Computed values

Q: What does HSE give for FeRh2In (P4/mmm) (at 6 GPa) (remark: without LO-TO splitting)?
A: The highest-frequency Γ mode without LO–TO splitting is 272 cm⁻¹.

Q: What does HSE give for monoclinic Li4AgAu3Se4 (C2/m, #12) (remark: doubtful: it relaxed to a cell whose proportions differ from the given one's by over 8%; without LO-TO splitting)?
A: The highest-frequency Γ mode without LO–TO splitting is 363 cm⁻¹.

Q: What does GGA-PBEsol give for B11 TiCu (applied [100]–[001] shear of +4.5%) (remark: without LO-TO splitting)?
A: The highest-frequency Γ mode without LO–TO splitting is 315 cm⁻¹.

Task: estimate the r²SCAN result for tetragonal Hg3SeTe2 (I-4m2, #119) (remark: without LO-TO splitting).
Answer: highest-frequency Γ mode without LO–TO splitting 147 cm⁻¹